First-principles data

[r²SCAN] Y2ScRh5Si2 (P4/mbm): ⟨V_Bader⟩(Y) = 14.0 Å3, ⟨V_Bader⟩(Sc) = 10.9 Å3, ⟨V_Bader⟩(Rh) = 21.3 Å3, ⟨V_Bader⟩(Si) = 11.0 Å3